Calculated properties

Within r²SCAN, L12 Fe3Ge is found to have a shear elastic modulus of 74 GPa and a Young's modulus of elasticity of 193 GPa.
KScTe2 (R-3m) was studied in the study of doping limits (r²SCAN, against HSE06's band edges), where its VBM-referenced Fermi energy at the hole-doping limit equals -0.65 eV and its upper limit of the Fermi level under n-type doping, measured down from the CBM equals -0.65 eV.
Ba2Hf6N9 (P-31m) was studied in r²SCAN, where its total magnetic moment per atom equals 0.00 μ_B/atom.
Within r²SCAN, Be7HgPo6Te2 (C2) is found to have a total magnetic moment per atom of 0.00 μ_B/atom.
Within r²SCAN, the (101) surface of Zn24Se6S17 (I-4m2) is found to have an E_surf of 0.51 J/m2.
Within HSEsol, BAs3O6 (P-1) is found to have a calculated smallest direct band-gap energy Eg,dir of 5.40 eV, a calculated electronic band gap Eg with SOC included of 5.30 eV, a volumetric mass density of 3.37 g/cm³ and an energy above the lowest-energy combination of other phases of 37 meV/atom.
andalusite-type Al2GeO5 was studied in r²SCAN, where its calculated VBM–CBM gap equals 4.52 eV.
The (100) surface plane of RuBe8Ge7P16 (P-4) was studied in r²SCAN, where its E_surf equals 1.13 J/m2.
Within RPBE, the (001) surface plane of Sc4Rh3Sn (P4/mmm) is found to have an adsorption energy of intact N2 (RPBE) of -2.55 eV.
Rb2CaCdF6 (P4/mcc) was studied in r²SCAN, where its volumetric mass density equals 4.20 g/cm³, its energy above the lowest-energy combination of other phases equals -1 meV/atom and its cohesive energy per atom equals 4.21 eV per atom.
ZrMo2N4 (Pnnm) was studied in r²SCAN, where its volumetric mass density equals 7.07 g/cm³, its cohesive energy per atom equals 6.23 eV per atom and its density of states at the Fermi energy equals 0.024 per eV per atom.
In2GaN3 (Cmc21) was studied in r²SCANh, where its total magnetic moment per atom equals 0.00 μ_B/atom.
Cr_{Zn} in Zn2I3Br (Cmc21) was studied in r²SCAN+rVV10, against HSE06's band edges (remark: relaxed again to a b axis 11% shorter than its try's), where its donor ionization energy ΔED from the conduction band edge equals 2.93 eV, its acceptor level position above Ev equals 2.29 eV and its depth of the deepest chromium defect level equals 1.15 eV.
Within RPBE, the (001) surface plane of Pd7PtIn2Al2 (Pm) is found to have an energy of oxygen adsorption with the revised Perdew–Burke–Ernzerhof (RPBE) functional of 1.69 eV, a CO adsorption energy (RPBE) of -0.81 eV and a ΔE_O* − ΔE_CO* from RPBE of 2.50 eV.
The (001) surface plane of Y3Si4 (Cmcm) was studied in r²SCAN+rVV10 (remark: perhaps lowered by a distortion), where its E_surf equals 1.12 J/m2.
The (0001) surface plane of Ti9In4C6 (P-3m1) was studied in r²SCAN, where its E_vac − EF equals 4.19 eV.